| Crystal | Symmetry | System | Functional | Remark | Result |
|---|---|---|---|---|---|
| GaB₂NAs₂ | P3m1, trigonal | - | DFT-r2SCAN | - | compression modulus 146 GPa |
| Nb₂HfSi₆ | C222, orthorhombic | - | DFT-PBEsol | - | average volume per atom 14.8 Å³/atom |
| Ti3TaGa2C2 | P3m1 | - | DFT-HSE06 | - | computed bandgap 0.00 eV |
| AlPtRuMg | F4̄3m, cubic | - | DFT-PBEsol | - | θ_D^el 430.3 K |
| Rb3KSe2 | P-4m2 | - | PET-MAD-S 1.6 (machine-learned potential) | - | heat of formation -1.27 eV atom⁻¹ |
| Mo₂YLaN₆ | Amm2, orthorhombic | -2.25% biaxial strain in the (010) plane, other dimensions held | HISS | - | computed bandgap 1.92 eV |
| Al₆As₅Sb | P4̄m2, tetragonal | - | DFT-HSE06 | - | computed bandgap 1.73 eV |
| BiTlNa₂I₄Br₂ | P1, triclinic | - | vdW-DF-C09 | doubtful: it includes the strain energy of another functional's geometry | heat of formation -1.23 eV atom⁻¹ |
| Nb3Ru2Mo4 | P-3m1 | - | DFT-PBEsol | - | average volume per atom 15.5 Å³/atom |
| Li₂KP | R3m, rhombohedral | - | DFT-PBEsol | - | heat of formation -0.53 eV atom⁻¹ |
| MoBaAsO₆ | P312, trigonal | - | vdW-DF2 | - | average DOS within approximately ±0.2 eV of the Fermi level 0.219 states/eV per atom; largest local magnetic moment (spin contribution) 0.000 μB |
| Nb₂Mg₃O₈ | C2/m, monoclinic | -4.5% uniaxial strain along [001], other dimensions held | DFT-PBEsol | - | strain-induced change in total energy 13.90 meV atom⁻¹; uniaxial stress σ (positive in tension) -8.597 GPa |
| Mg₃GeO | Pm3̄m, cubic | - | WC | - | lowest q = 0 optical phonon frequency ν_opt (minus sign if imaginary) 150.9 cm⁻¹ |
| alpha-RuP₄ | - | - | DFT-PBEsol | - | compression modulus 165 GPa |
| ZnAuSrSi₂ | F222, orthorhombic | - | vdW-DF | - | average DOS within approximately ±0.4 eV of the Fermi level 0.252 states/eV per atom |
| AuAg₂SbTe₄ | I4̄2m, tetragonal | - | DFT (LDA) | - | computed bandgap 0.00 eV |